Simulation summary

monoclinic HfO2(001)/amorphous SiO2 stack, O atom (bonded to 1 Si at 1.60 Å and 1 Hf at 1.97 Å with an angle of 136°; 2.5 Å from the defect's centre; 0.8 Å into the amorphous SiO2 from the interface) at interstitial H (charge -1; 1.5 Å into the amorphous SiO2 from the interface) in a stack | PBEsol ΔSCF on HSE06 geometries (remark: atoms' shifts narrowly missed their lab check; one small model of the interface; atoms move off their sites; includes this model's interface dipole) | O 1s BE shift vs. the mean BE inside defect-free m-HfO2: -0.48 eV | O 1s ΔBE, initial-state part (ref. mean line inside defect-free m-HfO2): -1.21 eV | final-state (screening) contribution to the O 1s binding-energy shift with respect to the mean peak position inside the monoclinic HfO2 without the defect: 0.73 eV